Simulation summary

| formula | symmetry | case | theory | remark | result |
|---|---|---|---|---|---|
| Si–H bond cleavage in the silicon cluster model SiH(SiH₃)₂-H by OH⁻ in aqueous solution | - | 3 further explicit waters, etchant at 1 mol/L, an alternative to the lowest path found, associative path | DLPNO-CCSD(T)/CBS//B3LYP-D4 plus ωB97M-V/SMD solvation | this method missed its lab check | Gibbs energy barrier at 25 °C (largest rise from the reactants or any minimum reached first) 79.4 kJ/mol |
| first transition state in the aqueous cleavage of the Si-O bond of SiF-O at a corner of the cube Si8O12, whose other corners bear H (a cluster model of SiO2) by water | - | 3 further explicit waters, in pure water, associative path; at this point: Si-O forms | ωB97M-V/SMD//B3LYP-D4 | - | Si-O Wiberg bond order (bond to the leaving group) 0.70; intrinsic atomic orbital charge on the central Si 1.97 e; intrinsic atomic orbital charge on the leaving O -1.01 e; Si-O Wiberg bond order (forming bond) 0.24 |
| La-substituted wurtzite Al₀.₆₇Sc₀.₃₃N (16.7% cation-site substitution) | - | (0001) film at 0% biaxial strain, one quasi-random Al24Sc16La8N48 cell | r2SCAN+rVV10 | - | volume per cation site 26.08 Å³; c/a ratio 1.510; mean internal parameter u 0.3998; mean in-plane stress (positive if tensile) 0.0 GPa |
| 0.25 ML O(hcp)/Ru(0001)-(2×2) | - | C atom (bonded to 2 H and 2 C; one of 2 alike) of intact adsorbed 3-hexyne, coverage 0.99 per nm² | PBEsol ΔSCF on r2SCAN+rVV10 geometries | its lab check passed, but had no case like this | core-level C 1s binding energy (from the Fermi level, calibrated to one measured line) 284.67 eV |
| AlH₂I adsorbed on the Al/Ir-terminated IrAl(110) surface | - | - | rev-vdW-DF2 | a bond is so stretched that an adsorbate may be little more than its pieces | shortest bond from adsorbate Al to surface Ir 2.43 Å; shortest bond from adsorbate Al to surface Al 2.81 Å; shortest bond from adsorbate H to surface Ir 1.64 Å; Al-I bond length within the adsorbate 2.46 Å |
| a-Al₂O₃ with OH coverage of 7.2 nm⁻² | - | surface Al atom (bonded to 5 O; 1.4 Å below the surface's top heavy atom) | HSE06 ΔSCF on r2SCAN+rVV10 geometries | one small patch, and a learned potential made the glass; the surface is metastable, as it has a lower form | core-level Al 2p3/2 binding-energy shift (relative to the substrate's own line) 0.22 eV |
| F-atom loss on electron ionization of gaseous CFI₂ (products: CI₂⁺ + F + 2 e⁻) | - | - | CCSD(T)//ωB97X-D3(BJ) | not checked against measurements | thermochemical threshold energy at 0 K 12.33 eV |
| reaction in water of the OH⁻ anion with the silicon nitride model compound SiH(OH)₂-NHSiH₃ to break the Si–N bond | - | 3 further explicit waters, etchant at 1 mol/L, associative path | ωB97M-V/SMD//B3LYP-D4 | this method missed its lab check; the change with temperature is unreliable; ωB97M-V's Si-N barriers are far below those from measured etch rates | Gibbs energy barrier at 80 °C (largest rise from the reactants or any minimum reached first) 55.0 kJ/mol; log10 of the Eyring rate per bond in s⁻¹ (80 °C, 1 mol/L of etchant) 4.7 |
| an isolated pair of neutral Si and Hg atoms | - | lowest electronic state found, relative to the separate atoms | scalar-relativistic LDA | not checked against measurements | interaction energy (2 Å apart) -0.024 eV; interaction energy (2.2 Å apart) -0.939 eV; interaction energy (2.4 Å apart) -1.153 eV |
| amorphous MoO₃, OH coverage 4.1 nm⁻² (native MoOx model) | - | reaction [C4H9O3P]H* + MoO2Cl2 → [C4H9O3P]MoO2Cl* + HCl at a full inhibitor layer of butylphosphonic acid (bound by BuPO3H2 + OH* → PC4H10O3* + H2O; 3.4 per nm²), 1.46 nm² cell, gas at 10 Pa | transition-state theory on optB88-vdW//r2SCAN+rVV10 | not checked against measurements; from a constrained structure, not a true saddle; one patch of a glass that a learned potential made; with estimated vibrations | Arrhenius activation energy of the reaction from the adsorbed state (400 °C) 0.51 eV; log10 of the rate constant of the reaction from the adsorbed state in s⁻¹ (400 °C) 9.4; log10 of the reaction probability per collision (400 °C) -3.5 |
| AlN | P63mc | ordered alloy with Cd on 1 of 8 Al sites, wurtzite structure, neutral Al7CdN8 cell of symmetry P3m1, in tension along [0001], other stresses relaxed | DFT (PBEsol) | past the peak, where the crystal may have given way | true tensile stress (at 14.7% tensile strain) 32.2 GPa |
| clean (111) facet of Cu | - | reaction SiH2(NEt2)2 → C8H21N2Si* + H* (by C-H scission; SiH2(NEt2)2 = bis(diethylamino)silane), 1.48 nm² cell | optB88-vdW//r2SCAN+rVV10 | r2SCAN+rVV10 missed its lab check on barriers | activation barrier (from the adsorbed state) 1.04 eV; transition-state energy (relative to the separated reactants) -0.16 eV |
| surface reaction AlH₂(N(CH₃)₃)(ads) → AlH₂(ads) + N(CH₃)₃(ads) on W(110) | - | - | harmonic transition-state theory on RPBE//rev-vdW-DF2 | - | log10 of the forward rate constant in s⁻¹ (200 °C) 1.7; log10 of the forward rate constant in s⁻¹ (300 °C) 3.8; log10 of the forward rate constant in s⁻¹ (400 °C) 5.3; log10 of the backward rate constant in s⁻¹ (300 °C, per site at unit coverages) 9.8 |
| dried amorphous SiO2, with strained, exposed Si and 1.4 free OH per nm² | - | Si atom (in F3Si; bonded to 3 F, and to O of the surface) of reacted SiF4 (split into F3Si (on O) and F (on Si)), coverage 0.69 per nm² | r2SCAN ΔSCF on r2SCAN+rVV10 geometries | not checked against measurements; one small patch, and a learned potential made the glass; the surface is metastable, as it has a lower form; other products may be lower | core-level Si 2p3/2 binding-energy shift (relative to Si bonded to 4 F in gaseous SiF4) -1.33 eV; initial-state part of the Si 2p3/2 shift (relative to Si bonded to 4 F in gaseous SiF4) -0.08 eV; final-state (screening) part of the Si 2p3/2 shift (relative to Si bonded to 4 F in gaseous SiF4) -1.25 eV |
| amorphous In-Ga oxide (In:Ga = 1:1) | - | - | HSE06 hybrid DFT | a learned potential made the glass; this method's gaps are too narrow, to judge by measurements; larger cells give narrower gaps | calculated gap with tail states 2.66 eV |
| near-interface N dangling bond back-bonded to two Si and one Ga for Si₃N₄ on polar GaN faces | - | 1.3 Å into the amorphous Si3N4 from interface 1, the Ga face, (0001), of GaN against Si3N4, total charge 0, reaction: N-H + H′2 → N-H′ + HH′ | r2SCAN+rVV10 | one path at one site in one model; an end point may not be fully relaxed; not checked against measurements | energy of the initial state relative to the neutral passivated site alone and H2 in the gas 1.09 eV |